Computed values

Formula & Space group & Theory & Distance to the next valence band [eV] \\
\hline
PmTiSbO$_{6}$ & P$\bar{3}$1c & r²SCAN & 0.00 \\
La3B2N5 & P21/c & r²SCAN & 0.00 \\
RaGeN2 & Cmce & r²SCAN & 0.00 \\
TlBiMgBr$_{6}$ & P$\bar{3}$1c & r²SCAN+rVV10 & 0.22 \\
CsBaScBr$_{6}$ & P$\bar{3}$1c & r²SCAN+rVV10 & 0.00 \\
Al$_{4}$GeO$_{8}$ & C2/m & r²SCAN & 0.34 \\
C$_{6}$H$_{12}$O$_{6}$ & P$\bar{1}$ & r²SCAN+rVV10 & 0.06 \\
Tl2SrBr4 & C2/m & r²SCAN+rVV10 & 0.08 \\
HgZnSeS & R3m & r²SCAN+rVV10 & 0.00 \\
UTl$_2$S$_4$ & Pbam, orthorhombic & r²SCAN+rVV10 & 0.07 \\
RbGaAs & C2/m & r²SCAN+rVV10 & 0.60 \\
K$_{2}$Li$_{12}$Te$_{7}$ & P$\bar{3}$ & r²SCAN & 0.43 \\
Cs$_{5}$AtBr$_{4}$ & Immm & r²SCAN+rVV10 & 0.00 \\
C3H7ClN6 & C2/m & r²SCAN+rVV10 & 0.04 \\
C$_{2}$H$_{3}$N$_{3}$OS & P$\bar{1}$ & r²SCAN+rVV10 & 0.01 \\
Rb$_{3}$NbTe$_{2}$Se$_{2}$ & Fmm2 & r²SCAN+rVV10 & 0.11 \\
C$_{13}$H$_{8}$BrI$_{2}$NO & P$\bar{1}$ & r²SCAN+rVV10 & 0.05 \\
C$_{13}$H$_{17}$ClN$_{4}$O$_{3}$ & P$\bar{1}$ & r²SCAN+rVV10 & 0.01 \\
HfZrO$_{4}$ & I4$_{1}$/a & r²SCAN & 0.00 \\
CaS$_{2}$O$_{6}$ & R3 & r²SCAN+rVV10 & 0.33 \\
Tl$_{2}$ICl & R3m & r²SCAN+rVV10 & 0.86 \\
Ca(HSeO$_{3}$)$_{2}$·H$_{2}$O & P$\bar{1}$ & r²SCAN & 0.12 \\
Cs$_{3}$Rb(SeO$_{3}$)$_{2}$ & P$\bar{3}$m1 & r²SCAN+rVV10 & 0.00 \\
LiIO2F2 & Cmcm & r²SCAN & 0.00 \\